First-principles data

1. Al2Ga2P3Sb in C2, monoclinic: GFN1-xTB (tight binding) min. optical phonon freq. at Γ (imag. as negative) 71.48 cm^-1
2. Al3InP3Sb in R3m, rhombohedral: PET-OMAD-S (machine-learned potential) min. optical phonon freq. at Γ (imag. as negative) 43.86 cm^-1
3. InPt3 in I4/mmm, tetragonal: GGA-PBEsol min. optical phonon freq. at Γ (imag. as negative) 77.71 cm^-1
4. La4Te3SeS3 in C2: PET-OMAD-S+D3(BJ) (machine-learned potential) min. optical phonon freq. at Γ (imag. as negative) -37.76 cm^-1
5. AgCNS in R3m, +0.5% uniaxial strain along [1-100]: GGA-PBEsol min. optical phonon freq. at Γ (imag. as negative) 66.90 cm^-1, direction-averaged optical dielectric constant 3.801, zero-frequency electronic refractive index (directional average) 1.950
6. Ga7NSb6 in I-4m2, tetragonal: GGA-PBEsol min. optical phonon freq. at Γ (imag. as negative) -117.2 cm^-1
7. TaV3Ga2C2 in P3m1: HSE min. optical phonon freq. at Γ (imag. as negative) 89.48 cm^-1
8. MgRuSn in Pmmm, orthorhombic: HISS min. optical phonon freq. at Γ (imag. as negative) 131.6 cm^-1
9. Hg4MgO5 in I4/m, tetragonal: GGA-PBEsol min. optical phonon freq. at Γ (imag. as negative) 48.39 cm^-1
10. CuGeSn in F-43m, cubic: LDA min. optical phonon freq. at Γ (imag. as negative) 124.3 cm^-1
11. CdPb2Se4Sn in R-3m, rhombohedral: r²SCAN min. optical phonon freq. at Γ (imag. as negative) 35.16 cm^-1
12. dhcp Pd, +0.8% uniaxial strain along [11-20]: GGA-PBEsol min. optical phonon freq. at Γ (imag. as negative) 55.66 cm^-1
13. Mg5CdZn4Sn2 in I4/mmm, +0.8% biaxial strain in the (001) plane: GGA-PBEsol min. optical phonon freq. at Γ (imag. as negative) 29.61 cm^-1
14. Al2AsGaN2 in P3m1, trigonal: PET-OMat-S (machine-learned potential) min. optical phonon freq. at Γ (imag. as negative) 96.39 cm^-1
15. MgSe3TeZn3 in R3m, rhombohedral: GGA-PBEsol min. optical phonon freq. at Γ (imag. as negative) 32.43 cm^-1
16. Mo3S3Se2Te in Cm, monoclinic, +0.75% biaxial strain in the (001) plane: r2SCAN+D3(BJ) min. optical phonon freq. at Γ (imag. as negative) 95.14 cm^-1